Simulation summary

WSi2 [I4/mmm] (0.2 at.% excess Si) was studied in RPBE + transition-state theory with r²SCAN vibrations (remark: the same calculation in r2SCAN missed its lab check on diffusion in compounds; a lower path may exist; may not be converged with the cell's size), where its Arrhenius activation energy of the basal-plane mass-transport diffusion coefficient of W (not the tracer coefficient) at 300 °C equals 5.06 eV, its log10 of the mass-transport (not tracer) diffusion coefficient of W in cm²/s at 100 °C in the basal plane equals -71.6, its log10 of the mass-transport (not tracer) diffusion coefficient of W in cm²/s at 300 °C in the basal plane equals -47.7 and its log10 of the mass-transport (not tracer) diffusion coefficient of W in cm²/s at 400 °C in the basal plane equals -41.1.